DFT results

1. NbNi2 [Cmcm]: MACE-MPA-0 (machine-learned potential) volume 13.4 Å³ per atom
2. In2Ga2AsSb3 [P-4m2]: MS1 volume 30.5 Å³ per atom